{"formula": "cubic Y2O3", "sg": "Ia-3", "case": "Hf on Y's site next to N on O's site, charge +1, spin 1/2, on the Y site with 6 O at a mean 2.28 Å, about C1 symmetry, nucleus: Y with 5 O at 2.24 to 2.33 Å and 1 N at 2.40 Å, 2.4 Å from the atom with the most spin", "xc": "HSE06", "remark": "the isotropic part lacks core polarization", "smallest-magnitude principal component of A(⁸⁹Y) [MHz]": 5.06, "intermediate-magnitude principal component of A(⁸⁹Y) [MHz]": 5.98, "largest-magnitude principal value of the ⁸⁹Y hyperfine tensor [MHz]": 6.13}